Simulation summary

1. IrAu2Pt2O5 (Pmn2_1), treated as non-magnetic: r2SCAN cell volume per atom 12 A^3/atom
2. Al2MgSe4 (R-3m), (0001) face: r²SCAN+rVV10 ionisation energy 5.2 eV
3. IrCaO3F (Pca2_1), treated as non-magnetic: r2SCAN E_form -2.1 eV/atom
4. RuAgS3 (Pca2_1): r²SCAN+rVV10 cell volume per atom 17 A^3/atom
5. AlCdGeAs3 (P-4): r²SCAN+rVV10 cell volume per atom 24 A^3/atom
6. Tl2Pd6H (P4/mmm): r2SCAN calculated density 12.92 g/cm³, energy above the convex hull of competing phases 16 meV/atom, cohesive energy (E_coh) 3.71 eV/atom, DOS at the Fermi level 0.39 per eV per atom
7. InCuO3 (Pnma): HSE06 largest atom-resolved magnetic moment 1.04 μB, net magnetization 0.00 T
8. Ga3ZnAuPt (P4/nmm), (102) face: r2SCAN γ_surf 0.8 J m-2
9. Co6Ta6Si (R-3m): r²SCAN, harmonic frequency of the lowest-lying optic mode at the Brillouin-zone centre (r²SCAN, imaginary taken as negative) 71 cm^-1, ω_max(Γ) (r2SCAN, no LO-TO splitting) 416 cm^-1, r2SCAN frequency of the softest cell-doubling mode (imaginary shown as negative) 47 cm^-1, softest unstable phonon frequency calculated with the r2SCAN functional (negative, or 0 if there is none) 0 cm^-1, highest phonon frequency calculated with r2SCAN 417 cm^-1, average phonon frequency ⟨ω⟩ calculated with r2SCAN 185 cm^-1
10. MnBa2Si2O7Cl (P4bm): HSE06 computed smallest direct gap 4.28 eV, calculated density 4.50 g/cm³, energy above the convex hull of competing phases -12 meV/atom
11. Al3MnY2 (R-3m), double counting: fixed, bands: pbesol, kelvin: 600: PBEsol+DMFT at 600 K with a fixed double counting, paramagnetic paramagnetic DMFT band gap 0.0 eV, largest long-lived local moment along one axis in paramagnetic DMFT 3.24 μB, largest equal-time local moment ⟨m_z²⟩^(1/2) from dynamical mean-field theory (DMFT) 3.46 μB
12. Gd2Ni2O5 (P4/mmm): r²SCAN+U total magnetic moment per atom 0.0 μB per atom
13. molybdenum oxydibromide (P4_2/mcm): r²SCAN+U+rVV10 calculated density 4.89 g/cm³, energy above the convex hull of competing phases 50 meV/atom
14. Bi4CaSr3Fr4 (P-42m), (001) face: r²SCAN+rVV10 γ_surf 0.2 J m-2
15. CoSr4N3 (P-6m2): r2SCAN calculated density 3.86 g/cm³, energy above the convex hull of competing phases 231 meV/atom, cohesive energy (E_coh) 3.74 eV/atom, DOS at the Fermi level 0.21 per eV per atom
16. Cr3Ti3GeSiSb (P-6): r2SCAN bulk modulus B0 120 GPa
17. ScPdTe3 (P6_3/mmc): r²SCAN+rVV10 cell volume per atom 27 A^3/atom
18. In2CoTe4 (Cm): r2SCAN E_form -0.3 eV/atom
19. Hf6Ge (C2/m): r2SCAN (remark: the magnetic order is undecided) largest atom-resolved magnetic moment 0.14 μB, net magnetization 0.01 T, absolute value of the spin polarization at EF 0.00 %
20. Ir7Ni (Fm-3m), (111) face: r2SCAN γ_surf 2.5 J m-2
21. Ba3Sr4La3Gd3NiTe12 (P1): r2SCAN E_form -1.7 eV/atom
22. Ti2SiS5 (P-1): r²SCAN+rVV10 calculated density 3.03 g/cm³, energy above the convex hull of competing phases 68 meV/atom, cohesive energy (E_coh) 5.01 eV/atom, DOS at the Fermi level 0.16 per eV per atom
23. Sn4Sc3B (P-1): r2SCAN calculated density 6.13 g/cm³, energy above the convex hull of competing phases 85 meV/atom, cohesive energy (E_coh) 4.44 eV/atom, DOS at the Fermi level 0.59 per eV per atom
24. Ta2AgYTe6 (P-1): r²SCAN+rVV10 cell volume per atom 28 A^3/atom